cubic Mo₃Al (space group Pm3̄n), one He atom captured by the Al monovacancy, helium with 12 Mo in its first coordination shell / PBEsol on rescaled r²SCAN geometries (remark: not checked against measurements) / binding energy of interstitial helium to the vacancy excluding ZPE (positive for attraction) 2.56 eV / He–vacancy binding energy (relative to interstitial He, positive for attraction, with r2SCAN ZPE correction) 2.59 eV
Ni2Al3 (space group P-3m1), He trapped at a vacancy of Al, the lowest of the inequivalent Al sites, He next to 5 Ni and 3 Al / PBEsol on rescaled r²SCAN geometries (remark: not checked against measurements; a lower form may have been missed; includes the vacancy's move to another kind of site) / binding energy of interstitial helium to the vacancy excluding ZPE (positive for attraction) 0.05 eV / He–vacancy binding energy (relative to interstitial He, positive for attraction, with r2SCAN ZPE correction) 0.09 eV
tetragonal TiAlN₂ (space group I4₁/amd), one He atom captured by the Ti monovacancy, 6 N adjacent to He, one Al atom relocated from its regular position to one of the Ti sites / r²SCAN+rVV10 on rescaled r²SCAN geometries (remark: not checked against measurements; the lone vacancy reconstructs, with one Al atom moved from its own site to a site of Ti) / binding energy of interstitial helium to the vacancy excluding ZPE (positive for attraction) 4.03 eV / He–vacancy binding energy (relative to interstitial He, positive for attraction, with r2SCAN ZPE correction) 4.08 eV
cubic RuSi (space group Pm3̄m), one He atom captured by the Ru monovacancy, helium with 8 Si and 6 Ru in its coordination shell / DFT-r2SCAN (remark: not checked against measurements) / binding energy of interstitial helium to the vacancy excluding ZPE (positive for attraction) 4.33 eV / E_b of interstitial He to the vacancy (with ZPE, E_b > 0 for attraction) 4.34 eV